Rb₂CaSnCl₆ in R3, rhombohedral, neutral Cl vacancy defect (VCl) (site 1 of 2), 30-atom cell
functional: DFT (PBE)
total spin magnetic moment of the cell: 1 μB
highest spin moment of any atom: 0.224 μB

Hf₂S₃Se in P3m1, trigonal, P-for-S substitution (PS) (site 1 of 3), 1 in 12
functional: hybrid DFT (HSE06)
remark: doubtful
total spin magnetic moment of the cell: 0.500 μB
highest spin moment of any atom: 0.111 μB

Hf2TiVO8 in P1, neutral Hf vacancy (site 1 of 2), 36-atom cell
functional: DFT (PBEsol)
remark: doubtful: it relaxed to a cell whose proportions differ from the given one's by over 8%
total spin magnetic moment of the cell: 1 μB
highest spin moment of any atom: 0.567 μB

phenacite-type germanium(IV) nitride, neutral F interstitial (Fᵢ), 28-atom cell
functional: DFT (PBEsol)
remark: doubtful: the moment doesn't fit the electron count, so bands are partly filled on this k-mesh
total spin magnetic moment of the cell: 0.578 μB
highest spin moment of any atom: 0.184 μB

Cd4MnTe5 in I-4, neutral Te vacancy (next to 4 Cd), 30-atom cell
functional: DFT (PBEsol)
total spin magnetic moment of the cell: 15 μB
highest spin moment of any atom: 4.183 μB

InGaSe2 in P-3m1, Pb substituting for In, under -1.2% of biaxial strain in the (0001) plane, 12.5% Pb
functional: optB86b-vdW
remark: doubtful: the moment doesn't fit the electron count, so bands are partly filled on this k-mesh
total spin magnetic moment of the cell: 0.649 μB
highest spin moment of any atom: 0.121 μB

zinc metasilicate in C2/m, monoclinic, neutral Zn on the Si site (ZnSi), 30-atom cell
functional: r²SCAN+rVV10
total spin magnetic moment of the cell: 1.903 μB
highest spin moment of any atom: 0.348 μB

GeSi₂ in P3m1, trigonal, As-for-Si substitution (AsSi) (next to 3 Ge and 1 Si), 1 in 16
functional: DFT (PBE)
remark: doubtful
total spin magnetic moment of the cell: 0.000 μB
highest spin moment of any atom: 0.000 μB

MnRh2O4 in Fd-3m, neutral Rh vacancy, 28-atom cell
functional: DFT (PBE)
remark: doubtful
total spin magnetic moment of the cell: 0.015 μB
highest spin moment of any atom: 4.425 μB

CsBrF4 in Immm, neutral F vacancy (site 1 of 3), 24-atom cell
functional: DFT (LDA)
total spin magnetic moment of the cell: 1 μB
highest spin moment of any atom: 0.577 μB

cubic Na3SbSe4 in I-43m, P substituting for Se, 1 in 16
functional: DFT (PBEsol)
total spin magnetic moment of the cell: 1 μB
highest spin moment of any atom: 0.311 μB

In2AsSb in P3m1, neutral In-on-Sb antisite, under +1% of biaxial strain in the (0001) plane, 36-atom cell
functional: revPBE
remark: doubtful
total spin magnetic moment of the cell: 0.229 μB
highest spin moment of any atom: 0.056 μB

HfSiC₂ in R3m, rhombohedral, La-for-Hf substitution (LaHf), 1 in 7
functional: DFT (PBEsol)
total spin magnetic moment of the cell: 1 μB
highest spin moment of any atom: 0.304 μB

InAlO₃ in R3c, rhombohedral, Cd-for-In substitution (CdIn), 1 in 8
functional: BLYP
remark: doubtful: a missing or small moment may come from starting with too little spin, or none
total spin magnetic moment of the cell: 0.000 μB
highest spin moment of any atom: 0.000 μB

SrEuMg₄Sb₄ in P2/m, monoclinic, Ge-for-Sb substitution (GeSb) (site 1 of 2), 12.5% Ge
functional: DFT (PBEsol)
remark: doubtful
total spin magnetic moment of the cell: 13.22 μB
highest spin moment of any atom: 6.720 μB

Ga₄PAs₂Sb in R3m, rhombohedral, Ge-for-Sb substitution (GeSb), 1 in 4
functional: DFT (PBE)
remark: doubtful: the moment doesn't fit the electron count, so bands are partly filled on this k-mesh
total spin magnetic moment of the cell: 0.536 μB
highest spin moment of any atom: 0.041 μB